DFT-r2SCAN gives an In atom (bonded to 6 O; 2.90 Å from the defect) at an O vacancy with one H 2.4 Å away (charge -1; as H on metal; the missing O was bonded to 1 In and 2 Ga; the metals nearest to the vacant site are Ga at 1.3 Å, In at 1.9 Å, Ga at 2.2 Å, Ga at 3.6 Å and In at 3.6 Å) in amorphous In-Ga oxide (In:Ga = 1:1) (remark: not checked against measurements; a learned potential made the glass; metals trap two of the electrons, and in HSE06 such forms are almost never as stable as charge +1; without the cell's charged background, about 0.2 eV higher per unit of positive charge; with the core hole its sign may differ) an initial-state In 1s binding-energy shift (relative to its element's mean in the defect-free film) of -0.12 eV and an initial-state In 1s binding-energy shift (relative to the same atom without the defect) of -0.10 eV. DFT-r2SCAN gives an In atom (bonded to 6 O; 3.75 Å from the defect) at an O vacancy holding two H (charge +2; as one H on metal and a hydroxyl; the missing O was bonded to 4 In; nearest metals In at 2.1 Å, In at 2.1 Å, In at 2.4 Å, In at 2.6 Å and In at 3.5 Å) in amorphous In₂O₃ (a-In₂O₃) (remark: not checked against measurements; a learned potential made the glass; without the cell's charged background, about 0.2 eV higher per unit of positive charge; with the core hole its sign may differ) an initial-state In 1s binding-energy shift (relative to its element's mean in the defect-free film) of 0.29 eV and an initial-state In 1s binding-energy shift (relative to the same atom without the defect) of 0.00 eV. DFT-r2SCAN predicts that an In atom (bonded to 6 O; 2.78 Å from the defect) at interstitial H (charge +1; as a hydroxyl; nearest metals Ga at 2.3 Å, Ga at 2.4 Å, In at 2.8 Å, Ga at 3.0 Å and Ga at 3.0 Å) in amorphous InGaO_x (In/Ga = 1/2) (remark: not checked against measurements; a learned potential made the glass; without the cell's charged background, about 0.2 eV higher per unit of positive charge; with the core hole its sign may differ) has an initial-state In 1s binding-energy shift (relative to its element's mean in the defect-free film) of 0.06 eV and an initial-state In 1s binding-energy shift (relative to the same atom without the defect) of 0.45 eV. DFT-r2SCAN predicts that an In atom (bonded to 6 O; 2.70 Å from the defect) at an O vacancy (charge +2; the missing O was bonded to 3 In; nearest metals In at 2.2 Å, In at 2.4 Å, In at 2.7 Å, Zn at 2.9 Å and In at 3.4 Å) in amorphous InZnO_x (In/Zn = 5/1) (remark: not checked against measurements; a learned potential made the glass; without the cell's charged background, about 0.2 eV higher per unit of positive charge; with the core hole its sign may differ) has an initial-state In 1s binding-energy shift (relative to its element's mean in the defect-free film) of 0.50 eV and an initial-state In 1s binding-energy shift (relative to the same atom without the defect) of 0.54 eV. DFT-r2SCAN predicts that an In atom (bonded to 5 O; 2.57 Å from the defect) at interstitial H (charge -1; as a hydroxyl; nearest metals Ga at 2.5 Å, In at 2.6 Å, In at 2.7 Å, Ga at 2.8 Å and In at 3.5 Å) in amorphous InGaO_x (In/Ga = 2/1) (remark: not checked against measurements; a learned potential made the glass; it may ionize in a larger cell; metals trap two of the electrons, and in HSE06 such forms are almost never as stable as charge +1; without the cell's charged background, about 0.2 eV higher per unit of positive charge; with the core hole its sign may differ) has an initial-state In 1s binding-energy shift (relative to its element's mean in the defect-free film) of -0.18 eV and an initial-state In 1s binding-energy shift (relative to the same atom without the defect) of 0.37 eV. DFT-r2SCAN predicts that an In atom (bonded to 5 O; 2.48 Å from the defect) at an O vacancy (charge 0; the missing O was bonded to 1 In, 1 Ga and 1 Zn; nearest metals Zn at 1.5 Å, Ga at 1.7 Å, In at 2.5 Å, In at 3.1 Å and Ga at 3.4 Å) in amorphous indium gallium zinc oxide with an atomic ratio of In:Ga:Zn = 3:2:1 (remark: not checked against measurements; a learned potential made the glass; with the core hole its sign may differ) has an initial-state In 1s binding-energy shift (relative to its element's mean in the defect-free film) of 0.43 eV and an initial-state In 1s binding-energy shift (relative to the same atom without the defect) of 0.29 eV. DFT-r2SCAN predicts that an In atom (bonded to 5 O; 3.53 Å from the defect) at an O vacancy (charge 0; the missing O was bonded to 2 In and 1 Ga; nearest metals Ga at 1.5 Å, In at 1.6 Å, In at 2.3 Å, In at 3.2 Å and In at 3.5 Å) in amorphous indium gallium zinc oxide with an atomic ratio of In:Ga:Zn = 10:1:1 (remark: not checked against measurements; a learned potential made the glass; with the core hole its sign may differ) has an initial-state In 1s binding-energy shift (relative to its element's mean in the defect-free film) of 0.05 eV and an initial-state In 1s binding-energy shift (relative to the same atom without the defect) of 0.00 eV. DFT-r2SCAN predicts that an In atom (bonded to 5 O; 2.89 Å from the defect) at an O vacancy holding one H (charge +1; as H on metal; the missing O was bonded to 3 In and 1 Zn; nearest metals In at 2.3 Å, In at 2.4 Å, In at 2.4 Å, Zn at 2.7 Å and In at 2.9 Å) in amorphous InZnO_x (In/Zn = 2/1) (remark: not checked against measurements; a learned potential made the glass; the structure isn't a minimum in HSE06; includes a lasting rearrangement of the glass; without the cell's charged background, about 0.2 eV higher per unit of positive charge; with the core hole its sign may differ) has an initial-state In 1s binding-energy shift (relative to its element's mean in the defect-free film) of 0.09 eV and an initial-state In 1s binding-energy shift (relative to the same atom without the defect) of -0.28 eV.